compound	symmetry	system	functional	remark	result
ReMoS$_{4}$	Cm, monoclinic	-	PBE+D3(BJ)	-	ΔE$_{f}$ -0.71 eV per atom
(11-20) Zn$_{4}$CdS$_{4}$Te surface	R3m, rhombohedral	8.0 Å slab	PBE+D3(BJ)	-	VBM depth below vacuum 5.56 eV
ZnSiO3	C2/m	(100) surface, 11.8 Å film	DFT-PBEsol	-	surface energy γ 1.73 J m-2
CuAu-ordered AlGaAs$_{2}$	-	-	DFT-r2SCAN	-	V/N 22.8 Å^3/atom
SnNiRuSi	Pmn2$_{1}$, orthorhombic	-	DFT-PBEsol	-	electronic density of states near the Fermi level (within about 0.4 eV) 0.464 states/eV per atom
Sr2HfSiO6	Fm-3m	(110) surface, 5.5 Å film	r2SCAN+D3(BJ)	-	VBM depth below vacuum 4.86 eV
(1 0 0) Co$_{2}$CaAs$_{2}$ surface	I4/mmm, tetragonal	6.0 Å slab	DFT-PBE	-	work function 4.11 eV
IrRhAl2	P4/mmm	(110) surface, 8.4 Å film	DFT-PBEsol	-	surface energy γ 2.15 J m-2
KPt2Se3	R-3m	neutral K vacancy, 24-atom cell	WC	doubtful	M$_{tot}$ per cell 0.000 μB; maximum local spin moment 0.000 μB
(1 0 0) Pb$_{2}$SSe surface	P4/nmm, tetragonal	6.4 Å slab	DFT-PBEsol	-	surface energy γ 0.51 J m-2
BeCdSSe	R3m	-	PBE0@PBE	-	calculated smallest valence-to-conduction band gap at the same k-point 3.614 eV
SnSTe	Pm, monoclinic	freestanding sheet, 1 ML	PBE+D3(BJ)	-	cleavage energy 0.37 J m-2